Calculated properties

crystal & symmetry & system & method & result \\
\hline
Ta₂V₃Si & P6₃/mmc & (101̄0)-oriented surface, 8.6 Å thick & PBE & mean distance to the nearest neighbour 2.539 Å; distance between the film's outermost nuclei 7.342 Å; shortest distance between two atoms 2.139 Å \\
Pb₂ZrTiO₆ & I4mm & - & PBE & mean distance to the nearest neighbour 2.053 Å; lattice constant a 5.701 Å \\
MgZnF₄ & Cmmm & (100)-oriented surface, 6.7 Å thick & PBE & mean distance to the nearest neighbour 1.977 Å; distance between the film's outermost nuclei 6.179 Å; shortest distance between two atoms 1.908 Å \\
TiSiC2 & P63mc & (11-20) surface, 4.8 Å film & PBEsol & mean distance to the nearest neighbour 1.876 Å; distance between the film's outermost nuclei 3.395 Å; shortest distance between two atoms 1.801 Å \\
InGaPAs & Pm & (010)-oriented surface, 18.3 Å thick & PBEsol & mean distance to the nearest neighbour 2.420 Å; distance between the film's outermost nuclei 17.15 Å; shortest distance between two atoms 2.320 Å \\
MgCd₃Te₄ & R3m & (112̄0)-oriented surface, 11.5 Å thick & PBEsol & mean distance to the nearest neighbour 2.766 Å; distance between the film's outermost nuclei 9.607 Å; shortest distance between two atoms 2.731 Å \\
LuAgSe₂ & P2₁2₁2₁ & (001)-oriented surface, 20.1 Å thick & r²SCAN & mean distance to the nearest neighbour 2.674 Å; distance between the film's outermost nuclei 20.02 Å; shortest distance between two atoms 2.517 Å \\
InAlO₃ & P6₃/mmc & (101̄0)-oriented surface, 11.3 Å thick & PBEsol & mean distance to the nearest neighbour 1.917 Å; distance between the film's outermost nuclei 10.54 Å; shortest distance between two atoms 1.758 Å \\
Sc5AlN6 & P31m & (10-10) surface, 5.4 Å film & PBEsol & mean distance to the nearest neighbour 2.014 Å; distance between the film's outermost nuclei 3.562 Å; shortest distance between two atoms 1.942 Å \\
In₃NPAs & Imm2 & (100)-oriented surface, 8.0 Å thick & PBEsol & mean distance to the nearest neighbour 2.349 Å; distance between the film's outermost nuclei 6.667 Å; shortest distance between two atoms 2.128 Å \\
zinc blende TaC & - & (110)-oriented surface, 8.5 Å thick & PBEsol & mean distance to the nearest neighbour 2.033 Å; distance between the film's outermost nuclei 6.902 Å; shortest distance between two atoms 2.006 Å \\
WMo₂Si₆ & C222 & (001)-oriented surface, 13.2 Å thick & PBEsol & mean distance to the nearest neighbour 2.504 Å; distance between the film's outermost nuclei 11.03 Å; shortest distance between two atoms 2.428 Å \\